Computed values

Within LAK, NbCuRhAl [P4mm] (remark: doubtful: it includes the strain energy of another functional's geometry) is found to have a ΔHf of -0.45 eV/atom.

Within vdW-DF2, In5GaAs2Bi4 [C2, No. 5] is found to have a ΔHf of -0.08 eV/atom.